Computed values

Formula & Space group & Case & Method & Remark & Result \\
\hline
TaSiC$_{2}$ & No. 186 & neutral interstitial C, supercell size: 32 atoms & DFT (PBE) & - & electronic DOS in a window of about ±0.4 eV centered on the Fermi energy 0.353 states/eV per atom \\
V$_{6}$BiSb$_{3}$ & No. 160 & - & r2SCAN meta-GGA & - & electronic DOS in a window of about ±0.4 eV centered on the Fermi energy 0.764 states/eV per atom \\
BaPt$_{5}$ & No. 191 & Zn substituting for Pt (6-fold site), 10% Zn-doped & DFT (PBEsol) & doubtful: the average over energy may be far from the value at the Fermi level itself, and can even change the other way & electronic DOS in a window of about ±0.4 eV centered on the Fermi energy 0.638 states/eV per atom \\
TaNb$_{3}$CN$_{3}$ & No. 99 & - & DFT-LDA & - & electronic DOS in a window of about ±0.4 eV centered on the Fermi energy 0.403 states/eV per atom \\
HgIn & No. 166 & Zn substituting for In, 6.25% Zn-doped & DFT (PBE) & - & electronic DOS in a window of about ±0.4 eV centered on the Fermi energy 0.391 states/eV per atom \\
PtTe$_{2}$ & No. 164 & neutral Te-on-Pt antisite defect, supercell size: 27 atoms & DFT (PBE) & - & electronic DOS in a window of about ±0.4 eV centered on the Fermi energy 0.425 states/eV per atom \\
A15 Nb$_{3}$Ga & - & neutral Ga vacancy, supercell size: 32 atoms & DFT (PBE) & - & electronic DOS in a window of about ±0.4 eV centered on the Fermi energy 1.297 states/eV per atom \\
β-AgMgSb & - & Si substituting for Sb, 1 of 8 replaced & DFT (PBE) & - & electronic DOS in a window of about ±0.4 eV centered on the Fermi energy 0.330 states/eV per atom \\
CsOs$_{2}$O$_{6}$ & No. 141 & - & DFT (PBE) & doubtful: the average over energy may be far from the value at the Fermi level itself, and can even change the other way & electronic DOS in a window of about ±0.4 eV centered on the Fermi energy 0.598 states/eV per atom \\
ScGaAl2P4 & P4/mmm & neutral P vacancy (next to 4 Al, 1 Ga and 1 Sc), under +3% of biaxial strain in the (001) plane, 32-atom cell & DFT (PBE) & - & electronic DOS in a window of about ±0.4 eV centered on the Fermi energy 0.238 states/eV per atom \\
Si$_{2}$CGe & No. 160 & - & DFT-LDA & - & electronic DOS in a window of about ±0.4 eV centered on the Fermi energy 0.111 states/eV per atom \\
SrZn$_{2}$Sb$_{2}$ & No. 164 & neutral Sr vacancy, supercell size: 30 atoms & DFT (PBEsol) & - & electronic DOS in a window of about ±0.4 eV centered on the Fermi energy 0.221 states/eV per atom \\
Hf$_{2}$Ti$_{3}$CN$_{4}$ & No. 166 & Zr substituting for Hf, 25% Zr-doped & LDA (VWN) & - & electronic DOS in a window of about ±0.4 eV centered on the Fermi energy 0.375 states/eV per atom \\
MgCu5S6 & Cm & Al substituting for Cu (site 1 of 5), 20% Al & DFT (PBE) & - & electronic DOS in a window of about ±0.4 eV centered on the Fermi energy 0.623 states/eV per atom \\
Li3Cd3Ag6Sn4 & Cm & - & DFT (PBE) & - & electronic DOS in a window of about ±0.4 eV centered on the Fermi energy 0.259 states/eV per atom; energy relative to the composition-weighted average of Li$_{3}$Ag$_{3}$Sn$_{2}$ and Cd$_{3}$Ag$_{3}$Sn$_{2}$ in their Pmm2 forms -25.80 meV per atom \\
ZrGeS3Se & P3m1 & P substituting for S (site 2 of 3), 16.7% P & DFT-LDA & - & electronic DOS in a window of about ±0.4 eV centered on the Fermi energy 0.294 states/eV per atom \\